Calculations on an ordered substitutional alloy with As occupying 1/16 of the Ru sites in Ru (space group #194) (electrically neutral P-6m2 cell of Ru15As, tensile test along [0001], fully relaxed apart from the imposed strain) with DFT-r2SCAN (remark: run without spin, though a magnetic state lies lower at the highest stress) yield a strain energy (at 1% tensile strain) of 2.0 meV/atom, a strain energy (at 2.5% tensile strain) of 12.0 meV/atom, a strain energy (at 5% tensile strain) of 45.5 meV/atom, a strain energy (at 7.5% tensile strain) of 96.2 meV/atom, a strain energy (at 8.8% tensile strain) of 126.6 meV/atom and a strain energy (at 10% tensile strain) of 159.6 meV/atom.

With DFT-PBEsol, we obtain for Ni (space group #225) (tensile axis ∥ [111], all other σ_ij = 0) (remark: past the first instability in PBEsol) a strain energy (at 30% tensile strain) of 544.6 meV/atom.

Calculations on an ordered substitutional alloy with Ni occupying 1/16 of the Cu sites in Cu (space group #225) (neutral Cu15Ni cell with Im-3m symmetry, [110] tension, lateral contraction and shears free to relax) with DFT-r2SCAN yield a strain energy (at 10% tensile strain) of 29.2 meV/atom.

With DFT-r2SCAN, we obtain for PtAl2 (space group #225) (fluorite type, uniaxial deformation normal to (110), transverse strains held at zero) (remark: past the first instability in r2SCAN) a strain energy (at 18% tensile strain) of 287.9 meV/atom, a strain energy (at 21% tensile strain) of 369.5 meV/atom, a strain energy (at 24% tensile strain) of 452.7 meV/atom and a strain energy (at 27% tensile strain) of 534.9 meV/atom.

With DFT-r2SCAN, we obtain for an ordered substitutional alloy with Cl occupying 1/8 of the N sites in TiN (space group #225) (neutral Ti8N7Cl cell of symmetry Fm-3m, in tension along [100], other stresses relaxed) a strain energy (at 1% tensile strain) of 1.5 meV/atom, a strain energy (at 2.5% tensile strain) of 9.0 meV/atom, a strain energy (at 5% tensile strain) of 32.0 meV/atom, a strain energy (at 7.5% tensile strain) of 63.8 meV/atom, a strain energy (at 10% tensile strain) of 100.4 meV/atom and a strain energy (at 12.5% tensile strain) of 139.3 meV/atom.

With DFT-r2SCAN, we obtain for MgAl2O4 (space group Fd-3m) (spinel structure, in tension along [100], other stresses relaxed) (remark: past the first instability in r2SCAN) a strain energy (at 17.5% tensile strain) of 139.7 meV/atom, a strain energy (at 20% tensile strain) of 173.9 meV/atom, a strain energy (at 22.5% tensile strain) of 208.5 meV/atom, a strain energy (at 25% tensile strain) of 242.8 meV/atom and a strain energy (at 27.5% tensile strain) of 276.4 meV/atom.

Calculations on BaF2 (space group #225) (fluorite structure, (111)[11-2] shear, other stress components relaxed) with DFT-r2SCAN yield a strain energy (at 21% shear strain) of 69.8 meV/atom and a strain energy (at 24.5% shear strain) of 95.5 meV/atom.

With DFT-r2SCAN, we obtain for an ordered alloy with Mn on 1 of 8 Ga sites in GaAs (space group F-43m) (neutral Ga7MnAs8 cell of symmetry F-43m, in shear on (111) along [11-2], other stresses relaxed) a strain energy (at 35.9% shear strain) of 188.2 meV/atom, a strain energy (at 36.8% shear strain) of 194.6 meV/atom and a strain energy (at 38.5% shear strain) of 207.5 meV/atom.

With DFT-r2SCAN, we obtain for BeSe (space group #216) (tensile axis ∥ [111], all other σ_ij = 0) a strain energy (at 1% tensile strain) of 0.9 meV/atom, a strain energy (at 2.5% tensile strain) of 5.3 meV/atom, a strain energy (at 5% tensile strain) of 20.3 meV/atom, a strain energy (at 7.5% tensile strain) of 43.5 meV/atom, a strain energy (at 10% tensile strain) of 72.9 meV/atom and a strain energy (at 12.5% tensile strain) of 105.6 meV/atom.

With DFT-r2SCAN, we obtain for Ge3N4 (space group P63/m) (β-Si3N4-type structure, in shear on (0001) along [-12-10], other stresses relaxed) a strain energy (at 1.4% shear strain) of 0.5 meV/atom, a strain energy (at 3.5% shear strain) of 3.3 meV/atom, a strain energy (at 7% shear strain) of 13.4 meV/atom, a strain energy (at 10.5% shear strain) of 29.9 meV/atom, a strain energy (at 14% shear strain) of 52.8 meV/atom and a strain energy (at 17.5% shear strain) of 81.9 meV/atom.

Calculations on an ordered substitutional alloy with Pb occupying 1/16 of the Ge sites in Ge (space group #227) (Ge15Pb (F-43m), uncharged cell, pure shear stress on (111) along [11-2], other stresses zero) with DFT-r2SCAN yield a strain energy (at 21% shear strain) of 100.6 meV/atom, a strain energy (at 24.5% shear strain) of 127.5 meV/atom, a strain energy (at 28% shear strain) of 154.8 meV/atom, a strain energy (at 31.5% shear strain) of 182.1 meV/atom, a strain energy (at 35% shear strain) of 209.6 meV/atom and a strain energy (at 38.5% shear strain) of 235.8 meV/atom.

With DFT-r2SCAN, we obtain for Ni3Sn4 (space group #12) (isotypic with Ni3Sn4 (b < c < a, β = 105°), stretched along [100] with all other stresses free to relax) a strain energy (at 13.1% tensile strain) of 107.3 meV/atom, a strain energy (at 13.8% tensile strain) of 115.2 meV/atom, a strain energy (at 14.1% tensile strain) of 119.1 meV/atom, a strain energy (at 14.4% tensile strain) of 121.9 meV/atom and a strain energy (at 15% tensile strain) of 127.5 meV/atom.

With DFT-r2SCAN, we obtain for W (space group #223) (A15 phase, pure shear stress on the (001) plane in the [110] direction) (remark: the structure may change to another form before the highest stress; past the first instability in r2SCAN) a strain energy (at 29.8% shear strain) of 411.5 meV/atom, a strain energy (at 31.5% shear strain) of 449.1 meV/atom, a strain energy (at 35% shear strain) of 525.2 meV/atom, a strain energy (at 38.5% shear strain) of 605.2 meV/atom, a strain energy (at 42% shear strain) of 690.3 meV/atom and a strain energy (at 43.8% shear strain) of 734.5 meV/atom.

Calculations on an ordered substitutional alloy with Ta occupying 1/16 of the Mo sites in Mo (space group #229) (charge-neutral Mo15Ta cell with Pm-3m symmetry, uniaxial tensile loading along [100], all other stress components relaxed to zero) with DFT-r2SCAN yield a strain energy (at 1% tensile strain) of 1.9 meV/atom, a strain energy (at 2.5% tensile strain) of 11.8 meV/atom, a strain energy (at 5% tensile strain) of 44.5 meV/atom, a strain energy (at 7.5% tensile strain) of 94.8 meV/atom, a strain energy (at 10% tensile strain) of 158.1 meV/atom and a strain energy (at 12.5% tensile strain) of 228.4 meV/atom.

With DFT-r2SCAN, we obtain for VN (space group #225) (tensile axis ∥ [110], all other σ_ij = 0) (remark: in r2SCAN the structure is unstable, or nearly so, even before it's strained) a strain energy (at 45% tensile strain) of 860.5 meV/atom and a strain energy (at 47.5% tensile strain) of 925.6 meV/atom.

With DFT-r2SCAN, we obtain for AlAs (space group F-43m) (in biaxial tension in (100), equal strains in the plane, free along its normal) a strain energy (at 12% biaxial strain) of 192.0 meV/atom, a strain energy (at 14% biaxial strain) of 251.8 meV/atom, a strain energy (at 16% biaxial strain) of 317.4 meV/atom, a strain energy (at 18% biaxial strain) of 387.6 meV/atom, a strain energy (at 20% biaxial strain) of 461.0 meV/atom and a strain energy (at 22% biaxial strain) of 536.2 meV/atom.

With r²SCAN+rVV10, we obtain for WS2 (space group P63/mmc) (2H polytype, in tension along [2-1-10], other stresses relaxed) (remark: the structure may change to another form before the highest stress) a strain energy (at 17.2% tensile strain) of 246.5 meV/atom, a strain energy (at 17.5% tensile strain) of 253.1 meV/atom, a strain energy (at 17.8% tensile strain) of 259.6 meV/atom, a strain energy (at 18.1% tensile strain) of 266.1 meV/atom, a strain energy (at 18.8% tensile strain) of 279.6 meV/atom and a strain energy (at 19.4% tensile strain) of 292.9 meV/atom.

Calculations on ZrAl3 (space group I4/mmm) (D023 structure, in tension along [100], other stresses relaxed) with DFT-r2SCAN yield a strain energy (at 1% tensile strain) of 1.1 meV/atom, a strain energy (at 2.5% tensile strain) of 6.6 meV/atom, a strain energy (at 5% tensile strain) of 25.5 meV/atom, a strain energy (at 7.5% tensile strain) of 55.1 meV/atom and a strain energy (at 10% tensile strain) of 93.7 meV/atom.

Calculations on CoSi (space group #198) (B20 structure, [100] uniaxial tensile loading, lateral stresses relaxed to zero) with DFT-r2SCAN yield a strain energy (at 15% tensile strain) of 141.0 meV/atom, a strain energy (at 17.5% tensile strain) of 176.1 meV/atom, a strain energy (at 20% tensile strain) of 212.1 meV/atom, a strain energy (at 22.5% tensile strain) of 248.7 meV/atom, a strain energy (at 25% tensile strain) of 285.4 meV/atom and a strain energy (at 27.5% tensile strain) of 321.6 meV/atom.

Calculations on CuI (space group #216) (tensile axis ∥ [111], all other σ_ij = 0) with DFT-r2SCAN yield a strain energy (at 1% tensile strain) of 0.5 meV/atom, a strain energy (at 2.5% tensile strain) of 3.0 meV/atom, a strain energy (at 5% tensile strain) of 12.0 meV/atom, a strain energy (at 7.5% tensile strain) of 26.7 meV/atom, a strain energy (at 10% tensile strain) of 46.3 meV/atom and a strain energy (at 12.5% tensile strain) of 70.8 meV/atom.

Calculations on TaAl3 (space group #139) (D022 structure, shear on the (001) plane in the [010] direction, remaining stresses relaxed to zero) with DFT-r2SCAN (remark: past the first instability in r2SCAN) yield a strain energy (at 24.5% shear strain) of 270.9 meV/atom, a strain energy (at 28% shear strain) of 332.8 meV/atom, a strain energy (at 30% shear strain) of 368.7 meV/atom, a strain energy (at 31.5% shear strain) of 394.1 meV/atom and a strain energy (at 33.2% shear strain) of 422.1 meV/atom.

With DFT-r2SCAN, we obtain for TaSi2 (space group P6222) (C40 structure, in tension along [10-10], other stresses relaxed) a strain energy (at 1% tensile strain) of 1.5 meV/atom, a strain energy (at 2.5% tensile strain) of 9.3 meV/atom, a strain energy (at 5% tensile strain) of 34.3 meV/atom, a strain energy (at 7.5% tensile strain) of 71.4 meV/atom, a strain energy (at 10% tensile strain) of 117.1 meV/atom and a strain energy (at 12.5% tensile strain) of 168.5 meV/atom.

Calculations on CoFe (space group #221) (tensile axis ∥ [111], all other σ_ij = 0) with DFT-PBEsol yield a strain energy (at 15% tensile strain) of 171.7 meV/atom and a strain energy (at 17.5% tensile strain) of 216.9 meV/atom.

Calculations on TiAl (space group #123) (L1₀, uniaxial strain perpendicular to (001), in-plane lattice clamped) with DFT-r2SCAN (remark: run without spin, though a magnetic state lies lower at the highest stress; past the first instability in r2SCAN) yield a strain energy (at 42% tensile strain) of 897.3 meV/atom.

With DFT-r2SCAN, we obtain for NiGe (space group #62) (MnP-type, b < a < c, (101)[010] shear, all other stress components relaxed) (remark: the structure may change to another form before the highest stress) a strain energy (at 21% shear strain) of 102.1 meV/atom, a strain energy (at 21.4% shear strain) of 104.0 meV/atom, a strain energy (at 22.8% shear strain) of 106.0 meV/atom and a strain energy (at 24.5% shear strain) of 118.8 meV/atom.

With DFT-r2SCAN, we obtain for HfC (space group #225) (fully relaxed (111)[11-2] shear deformation) (remark: past the first instability in r2SCAN) a strain energy (at 42% shear strain) of 1162.8 meV/atom, a strain energy (at 45.5% shear strain) of 1313.4 meV/atom and a strain energy (at 49% shear strain) of 1464.8 meV/atom.

Calculations on LiTaO3 (space group #161) (LiNbO3-type phase, biaxial tension in (0001), ε_xx = ε_yy, σ_zz = 0, z normal to the plane) with DFT-r2SCAN (remark: the structure may change to another form before the highest stress; past the first instability in r2SCAN) yield a strain energy (at 14.5% biaxial strain) of 210.1 meV/atom, a strain energy (at 15% biaxial strain) of 224.0 meV/atom, a strain energy (at 16% biaxial strain) of 254.0 meV/atom, a strain energy (at 18% biaxial strain) of 320.9 meV/atom, a strain energy (at 20% biaxial strain) of 395.4 meV/atom and a strain energy (at 22% biaxial strain) of 474.1 meV/atom.

Calculations on Al3Sc (space group Pm-3m) (L12 structure, in shear on (001) along [110], other stresses relaxed) with DFT-r2SCAN yield a strain energy (at 1.4% shear strain) of 0.9 meV/atom, a strain energy (at 3.5% shear strain) of 5.6 meV/atom, a strain energy (at 7% shear strain) of 21.6 meV/atom, a strain energy (at 10.5% shear strain) of 46.8 meV/atom, a strain energy (at 14% shear strain) of 80.5 meV/atom and a strain energy (at 17.5% shear strain) of 119.8 meV/atom.

Calculations on LiF (space group Fm-3m) (in shear on (111) along [11-2], other stresses relaxed) with DFT-r2SCAN yield a strain energy (at 1.4% shear strain) of 0.3 meV/atom, a strain energy (at 3.5% shear strain) of 1.6 meV/atom, a strain energy (at 7% shear strain) of 6.6 meV/atom, a strain energy (at 10.5% shear strain) of 14.9 meV/atom, a strain energy (at 14% shear strain) of 26.1 meV/atom and a strain energy (at 17.5% shear strain) of 40.0 meV/atom.

With DFT-r2SCAN, we obtain for an ordered alloy with Be on 1 of 8 In sites in InP (space group F-43m) (neutral In7BeP8 cell of symmetry F-43m, in tension along [111], other stresses relaxed) a strain energy (at 12.5% tensile strain) of 98.2 meV/atom, a strain energy (at 15% tensile strain) of 132.7 meV/atom, a strain energy (at 17.5% tensile strain) of 170.6 meV/atom, a strain energy (at 18.9% tensile strain) of 192.7 meV/atom, a strain energy (at 19.5% tensile strain) of 202.5 meV/atom and a strain energy (at 20% tensile strain) of 210.1 meV/atom.

With DFT-PBEsol, we obtain for Co (space group Fm-3m) (in shear on (111) along [-1-12], other stresses relaxed) a strain energy (at 1.4% shear strain) of 0.6 meV/atom, a strain energy (at 3.5% shear strain) of 3.8 meV/atom, a strain energy (at 7% shear strain) of 15.3 meV/atom, a strain energy (at 10.5% shear strain) of 34.5 meV/atom and a strain energy (at 14% shear strain) of 62.0 meV/atom.

Calculations on SiC (space group #216) (fully relaxed (110)[001] shear deformation) with DFT-r2SCAN yield a strain energy (at 1.4% shear strain) of 1.7 meV/atom, a strain energy (at 3.5% shear strain) of 10.4 meV/atom, a strain energy (at 7% shear strain) of 41.4 meV/atom, a strain energy (at 10.5% shear strain) of 93.0 meV/atom, a strain energy (at 14% shear strain) of 164.6 meV/atom and a strain energy (at 17.5% shear strain) of 255.7 meV/atom.